First-principles data

NdTaO4 (space group C2/c) was studied in hybrid DFT (HSE06) (remark: 4f levels left out), where its calculated minimum direct band gap equals 6.00 eV.
Tl2ICl (space group P4/mmm) was studied in hybrid DFT (HSE06), where its calculated minimum direct band gap equals 2.46 eV.